[SOGGA] Ti4Co2Al3Ga3 in No. 139 (remark: doubtful): energy of mixing from Ti2CoAl3 and Ti2CoGa3 in the P4/mmm structure = -2.311 meV/atom